{"compound": "amorphous Ga2O3", "system": "O atom (bonded to 3 Ga at 1.87 to 2.02 Å), defect-free, quenched sample 6", "method": "r2SCAN", "remark": "such values missed their lab check; a learned potential made the glass", "electric quadrupole coupling constant C_Q of the O-17 nucleus [MHz]": 4.31, "ηQ": 0.41}
{"compound": "amorphous In-Ga-Zn oxide (In:Ga:Zn = 2:1:2)", "system": "O atom (bonded to 3 In and 1 Zn; 3.03 Å from the defect) at interstitial H (charge -1; as a hydroxyl; nearest metals Zn at 2.6 Å, Zn at 2.7 Å, In at 2.7 Å, Ga at 3.0 Å and Zn at 3.2 Å)", "method": "HSE06 on r2SCAN geometries", "remark": "such values missed their lab check; a learned potential made the glass; it may ionize in a larger cell; metals trap two of the electrons, and in HSE06 such forms are almost never as stable as charge +1; includes a lasting rearrangement of the glass", "electric quadrupole coupling constant C_Q of the O-17 nucleus [MHz]": 4.64}
{"compound": "amorphous multicomponent oxide with In, Ga and Zn cations in a mole ratio of 4:1:1", "system": "O atom (of a hydroxyl; neighbours Zn at 2.10 Å (which has 4 O), In at 2.25 Å (5 O), In at 2.28 Å (6 O); H at 0.973 Å; 0.97 Å from the defect) at interstitial H (charge -1; as a hydroxyl; nearest metals Zn at 2.3 Å, In at 2.6 Å, In at 2.6 Å, Zn at 2.9 Å and In at 3.0 Å)", "method": "HSE06 on r2SCAN geometries", "remark": "such values missed their lab check; a learned potential made the glass; it may ionize in a larger cell; metals trap two of the electrons, and in HSE06 such forms are almost never as stable as charge +1", "electric quadrupole coupling constant C_Q of the O-17 nucleus [MHz]": -6.21, "ηQ": 0.39}
{"compound": "amorphous In-Ga oxide (In:Ga = 2:1)", "system": "O atom (bonded to 4 In; 3.40 Å from the defect) at interstitial H (charge +1; as a hydroxyl; nearest metals In at 2.3 Å, In at 2.5 Å, In at 2.8 Å, In at 2.8 Å and In at 2.8 Å)", "method": "r2SCAN", "remark": "such values missed their lab check; a learned potential made the glass", "electric quadrupole coupling constant C_Q of the O-17 nucleus [MHz]": -1.36, "ηQ": 0.39}
{"compound": "amorphous Ga-Zn mixed oxide with a molar Ga-to-Zn ratio of 1:1", "system": "O atom (bonded to 2 Ga and 2 Zn; 3.23 Å from the defect) at interstitial H (charge -1; as H on metal; nearest metals Zn at 1.6 Å, Zn at 2.2 Å, Zn at 2.4 Å, Zn at 2.8 Å and Ga at 2.8 Å)", "method": "r2SCAN", "remark": "such values missed their lab check; a learned potential made the glass; usually not the lowest form at this charge; includes a lasting rearrangement of the glass", "electric quadrupole coupling constant C_Q of the O-17 nucleus [MHz]": -2.01, "ηQ": 0.38}
{"compound": "amorphous multicomponent oxide with In, Ga and Zn cations in a mole ratio of 3:1:1", "system": "O atom (bonded to 3 In and 1 Zn at 1.93 to 2.22 Å), defect-free, quenched sample 5", "method": "HSE06 on r2SCAN geometries", "remark": "such values missed their lab check; a learned potential made the glass", "electric quadrupole coupling constant C_Q of the O-17 nucleus [MHz]": -2.21}
{"compound": "amorphous multicomponent oxide with In, Ga and Zn cations in a mole ratio of 2:1:3", "system": "O atom (bonded to 2 In, 1 Ga and 1 Zn; to 1 In, 1 Ga and 1 Zn without the defect; 3.89 Å from the defect) at interstitial H (charge -1; as H on metal; nearest metals Ga at 1.6 Å, Zn at 1.9 Å, Zn at 3.1 Å, In at 3.2 Å and In at 3.3 Å)", "method": "HSE06 on r2SCAN geometries", "remark": "such values missed their lab check; a learned potential made the glass; usually not the lowest form at this charge; includes a lasting rearrangement of the glass", "electric quadrupole coupling constant C_Q of the O-17 nucleus [MHz]": 3.46}
{"compound": "amorphous multicomponent oxide with In, Ga and Zn cations in a mole ratio of 1:3:2", "system": "O atom (bonded to 1 In, 1 Ga and 1 Zn; 2.98 Å from the defect) at interstitial H (charge -1; as H on metal; nearest metals Ga at 1.8 Å, Zn at 1.8 Å, Zn at 2.8 Å, In at 2.9 Å and Ga at 3.1 Å)", "method": "HSE06 on r2SCAN geometries", "remark": "such values missed their lab check; a learned potential made the glass; usually not the lowest form at this charge", "electric quadrupole coupling constant C_Q of the O-17 nucleus [MHz]": 5.49}
{"compound": "amorphous In-Ga mixed oxide with a molar In-to-Ga ratio of 1:1", "system": "O atom (bonded to 4 In; to 3 In without the defect; 3.91 Å from the defect) at an O vacancy (charge +2; the missing O was bonded to 4 In; nearest metals In at 2.1 Å, In at 2.2 Å, In at 2.2 Å, In at 2.2 Å and Ga at 3.4 Å)", "method": "r2SCAN", "remark": "such values missed their lab check; a learned potential made the glass", "electric quadrupole coupling constant C_Q of the O-17 nucleus [MHz]": 2.36, "ηQ": 0.50}
{"compound": "amorphous In-Zn mixed oxide with a molar In-to-Zn ratio of 1:1", "system": "O atom (bonded to 2 In and 2 Zn; 2.86 Å from the defect) at interstitial H (charge -1; as H on metal; nearest metals In at 1.8 Å, Zn at 2.6 Å, In at 3.1 Å, Zn at 3.1 Å and Zn at 3.1 Å)", "method": "LAK on r2SCAN geometries", "remark": "such values missed their lab check; a learned potential made the glass; usually not the lowest form at this charge", "electric quadrupole coupling constant C_Q of the O-17 nucleus [MHz]": -2.65}
{"compound": "amorphous In-Zn mixed oxide with a molar In-to-Zn ratio of 5:1", "system": "O atom (bonded to 1 In and 3 Zn; 2.80 Å from the defect) at interstitial H (charge -1; as H on metal; nearest metals Zn at 1.8 Å, In at 2.0 Å, In at 3.3 Å, In at 3.3 Å and In at 3.4 Å)", "method": "LAK on r2SCAN geometries", "remark": "such values missed their lab check; a learned potential made the glass; usually not the lowest form at this charge", "electric quadrupole coupling constant C_Q of the O-17 nucleus [MHz]": -1.26}
{"compound": "amorphous multicomponent oxide with In, Ga and Zn cations in a mole ratio of 2:3:1", "system": "O atom (bonded to 1 Ga and 3 Zn at 1.88 to 2.07 Å), defect-free, quenched sample 5", "method": "r2SCAN", "remark": "such values missed their lab check; a learned potential made the glass", "electric quadrupole coupling constant C_Q of the O-17 nucleus [MHz]": -2.01, "ηQ": 0.53}
{"compound": "low-density non-crystalline InGaZnO4 (mass density 4.75 g/cm³)", "system": "O atom (bonded to 1 In, 1 Ga and 2 Zn; 3.07 Å from the defect) at an O vacancy holding one H (charge -1; as H on metal; the missing O was bonded to 3 In; nearest metals In at 1.7 Å, In at 1.7 Å, In at 2.2 Å, Zn at 3.1 Å and Zn at 3.3 Å)", "method": "HSE06 on r2SCAN geometries", "remark": "such values missed their lab check; a learned potential made the glass; it may ionize in a larger cell; metals trap two of the electrons, and in HSE06 such forms are almost never as stable as charge +1; the sign means little, as η is near 1", "electric quadrupole coupling constant C_Q of the O-17 nucleus [MHz]": 3.61}
{"compound": "amorphous multicomponent oxide with In, Ga and Zn cations in a mole ratio of 10:1:1", "system": "O atom (bonded to 2 In and 1 Ga; 3.12 Å from the defect) at an O vacancy holding two H (charge +2; as one H on metal and a hydroxyl; the missing O was bonded to 3 In and 1 Ga; nearest metals Ga at 1.8 Å, In at 2.2 Å, In at 2.5 Å, In at 2.8 Å and In at 3.6 Å)", "method": "r2SCAN", "remark": "such values missed their lab check; a learned potential made the glass; includes a lasting rearrangement of the glass", "electric quadrupole coupling constant C_Q of the O-17 nucleus [MHz]": 4.78, "ηQ": 0.06}
{"compound": "amorphous In-Ga-Zn oxide (In:Ga:Zn = 3:2:1)", "system": "O atom (bonded to 2 Ga and 1 Zn; 3.80 Å from the defect) at interstitial H (charge +1; as a hydroxyl; nearest metals In at 2.6 Å, In at 2.6 Å, Ga at 2.6 Å, Ga at 2.7 Å and In at 3.0 Å)", "method": "HSE06 on r2SCAN geometries", "remark": "such values missed their lab check; a learned potential made the glass", "electric quadrupole coupling constant C_Q of the O-17 nucleus [MHz]": 5.12}
{"compound": "amorphous In-Ga oxide (In:Ga = 1:5)", "system": "O atom (bonded to 4 Ga; 3.76 Å from the defect) at an O vacancy (charge 0; the missing O was bonded to 3 Ga; nearest metals Ga at 1.4 Å, Ga at 1.7 Å, Ga at 2.8 Å, Ga at 3.1 Å and Ga at 3.3 Å)", "method": "HSE06 on r2SCAN geometries", "remark": "such values missed their lab check; a learned potential made the glass; includes a lasting rearrangement of the glass", "electric quadrupole coupling constant C_Q of the O-17 nucleus [MHz]": -2.29}